{"compound": "V3BC2", "space_group": "Cmcm", "method": "DFT (r2SCAN)", "density [g/cm³]": 5.76, "energy above competing phases [meV/atom]": 45, "cohesive energy [eV/atom]": 6.56, "states at Fermi level [per eV per atom]": 0.46}
{"compound": "(010)-oriented Cr6Co3NiSi2C2 surface", "space_group": "#25", "method": "DFT (r2SCAN)", "surface energy [J/m2]": 2.02}
{"compound": "GeTaWS7", "space_group": "#6", "method": "r²SCAN+rVV10", "formation energy [eV/atom]": -0.73}
{"compound": "CoNi5", "space_group": "P-62m", "method": "DFT (r2SCAN)", "largest atomic moment [μB]": 2.09, "magnetisation [T]": 1.02, "size of the spin polarisation at Fermi level [%]": 77, "lead of parallel spins over the best other order [meV per magnetic atom]": 65}
{"compound": "Mo3Ag2Si5", "space_group": "#129", "method": "DFT (r2SCAN)", "magnetic moment [μB/atom]": 0.00}
{"compound": "CrFeAl10", "space_group": "#149", "method": "DFT (r2SCAN)", "density [g/cm³]": 3.55, "energy above competing phases [meV/atom]": 82, "cohesive energy [eV/atom]": 3.74, "states at Fermi level [per eV per atom]": 0.33}
{"compound": "Rb2CoO3", "space_group": "#64", "method": "hybrid DFT (HSE06)", "volume [Å³/atom]": 19.3}
{"compound": "Ba3NiTe4", "space_group": "#14", "method": "DFT (r2SCAN)", "formation energy [eV/atom]": -1.61}
{"compound": "LaMnSbTe", "space_group": "#129", "method": "r²SCAN+rVV10", "formation energy [eV/atom]": -0.96}
{"compound": "VB2O4", "space_group": "#4", "method": "r²SCAN+U", "lead of parallel spins over the best other order [meV per magnetic atom]": -15}
{"compound": "FeB-type titanium monosilicide", "space_group": "#62", "system": "reaction: uptake_H2", "method": "the RPA on a reaction (on r²SCAN's orbitals)", "energy given off on taking up H2 by the RPA [eV per molecule]": 0.00}
{"compound": "SrCoMoN3", "space_group": "#2", "method": "DFT (r2SCAN)", "largest atomic moment [μB]": 1.99, "magnetisation [T]": 0.00, "lead of parallel spins over the best other order [meV per magnetic atom]": -100}
{"compound": "lithium manganese dioxide (LiMnO2)", "space_group": "#122", "method": "hybrid DFT (HSE06)", "magnetic moment [μB/atom]": 0.00}
{"compound": "C14 NbMn2", "method": "r²SCAN+rVV10", "largest atomic moment [μB]": 2.91, "magnetisation [T]": 0.00, "size of the spin polarisation at Fermi level [%]": 0.00}
{"compound": "Mn2TiSn", "space_group": "#225", "system": "j: 0.9, double counting: fixed, bands: r2scan, kelvin: 600", "method": "r²SCAN+DMFT at 600 K with J = 0.9 eV and a fixed double counting", "magnetic ions' share of the states at the poorer edge of the gap by DMFT, taken as 0 if there is no gap or a wide band sets it [%]": 0.00}
{"compound": "Swarts reagent (SbF3)", "space_group": "#90", "system": "no spin", "method": "DFT (r2SCAN)", "calculated least direct gap [eV]": 4.19}
{"compound": "Zn9Be2Mn2As2Te10", "space_group": "P3m1", "system": "(0001) surface", "method": "r²SCAN+rVV10", "surface energy [J/m2]": 0.88}
{"compound": "Al3C", "space_group": "#166", "system": "no spin", "method": "DFT (r2SCAN)", "density [g/cm³]": 2.49, "cohesive energy [eV/atom]": 4.45, "states at Fermi level [per eV per atom]": 0.274}
{"compound": "CuMoO3", "space_group": "P-1", "method": "DFT (r2SCAN)", "volume [Å³/atom]": 13.3}
{"compound": "InZr3N5", "space_group": "#63", "method": "r²SCAN+rVV10", "formation energy [eV/atom]": -1.41}
{"compound": "V5O12", "space_group": "#14", "method": "r²SCAN+U", "gain of a spin spiral over the lowest collinear order [meV per magnetic atom]": 0.0, "share of a twist's cost that competing couplings take away [%]": 0.00, "angle from collinear of the spiral's nearest spins that turn [°]": 0.00, "twist of the spin spiral [° per nm]": 0}
{"compound": "(10-14)-oriented BaBe3O4 surface", "space_group": "#190", "method": "DFT (r2SCAN)", "surface energy [J/m2]": 1.21}
{"compound": "TlSbSe2", "space_group": "#11", "method": "r²SCAN+rVV10", "calculated least direct gap [eV]": 0.99, "expt.": "TlSbSe2 (monoclinic, P21): band gap 0.82 eV (single crystal)"}
{"compound": "PtWSe4", "space_group": "#12", "method": "r²SCAN+rVV10", "calculated band gap [eV]": 0.00}
{"compound": "Ni3SiH", "space_group": "#221", "method": "DFT (r2SCAN)", "shear modulus [GPa]": 82, "Young's modulus [GPa]": 219}
{"compound": "NbVTe4", "space_group": "#164", "method": "DFT (r2SCAN)", "remark": "the magnetic order is undecided", "magnetic moment [μB/atom]": 0.29}
{"compound": "Ti4OsCu", "space_group": "#65", "method": "HSE06+D3", "magnetic moment [μB/atom]": 0.00}
{"compound": "Sc2Ir5AlB2", "space_group": "#127", "system": "compare: mixture", "method": "RPBE", "volume in RPBE [Å³ per atom]": 13.69, "formation energy in RPBE [eV per atom]": -0.899}
{"compound": "RhTaMoO7", "space_group": "P21", "method": "r²SCAN+rVV10", "formation energy [eV/atom]": -2.15}
{"compound": "GaSi5", "space_group": "Cmc21", "method": "DFT (r2SCAN)", "formation energy [eV/atom]": 0.02}
{"compound": "Y4MnFe2GaO12", "space_group": "#14", "method": "DFT (r2SCAN)", "largest atomic moment [μB]": 3.82, "magnetisation [T]": 0.00, "lead of parallel spins over the best other order [meV per magnetic atom]": -140}
{"compound": "6H-perovskite Ba3BiIr2O9", "method": "DFT (r2SCAN)", "density [g/cm³]": 8.45, "energy above competing phases [meV/atom]": 7, "cohesive energy [eV/atom]": 5.08}